First-principles data

Compound; System; Method; Remark; Result
SiO2 (amorphous, surface OH: 4.1 nm⁻²); "band of the bend of OH bonded to Si (the higher in wavenumber of 2 such; 2 modes per cell) at the reacting site before the step O-H* + O-MoCl4* → (O)2MoCl3* + HCl (earlier: MoCl5 binds at O-H and loses Cl as HCl), 1.5 nm² cell"; PBEsol; "such values missed their lab check in r2SCAN+rVV10; one small patch, and a learned potential made the glass"; harmonic freq. (intensity-weighted avg.) 873 cm⁻¹
hexagonal lanthanum oxide; aluminum incorporated on the lanthanum sublattice paired with hafnium incorporated on the lanthanum sublattice (Al_{La}–Hf_{La}), charge -1, C1 symmetry, local vibrational mode: the 2nd highest of 4 found about its light atoms; PBEsol at r2SCAN's lattice; its lab check passed, but had no case like this; harmonic frequency 659 cm⁻¹